Computed values

Within r²SCAN on an unrelaxed geometry taken from a crystal, gaseous Mn(C11H21Si2)2 (C11H21Si2 has SMILES C[Si](C)(C)c1cc[c-]([Si](C)(C)C)c1) (from the crystal with space group P21/c, 4 formula units per primitive cell) is found to have a relative energy of S = 3/2, referenced to S = 5/2 of 90 kJ mol⁻¹ and a relative energy of S = 1/2, referenced to S = 5/2 of 111 kJ mol⁻¹.